Calculated properties

* SiO<sub>2</sub> (amorphous, surface OH: 4.1 nm⁻²), band of the antisymmetric Si-Cl stretch of Cl bonded to Si (mixed with the motion of the slab's own bonds; the higher in wavenumber of 2 such; one mode per cell) at the reacting site after the step O-H* + SiCl4 → O-SiCl3* + HCl, simulation cell of 1.5 nm²: rev-vdW-DF2 (remark: one small patch, and a learned potential made the glass; the product may have lower forms) bond length averaged over the stretching bonds 2.028 angstrom
* otherwise H-covered Si(001)-2×1, band of the symmetric Si-H stretch of SiH2 bonded to Cl and Sn (one mode per cell) at the reacting site after the step SiH2Cl2(g) → SiH2Cl* + Cl* (at the two atoms of one dimer (bare Si and bare Sn)), 2.4 nm² cell: r2SCAN+rVV10 (remark: the product may have lower forms) bond length averaged over the stretching bonds 1.482 angstrom, interatomic force constant along the bond axis, from the Cartesian Hessian 17.0 eV/Å²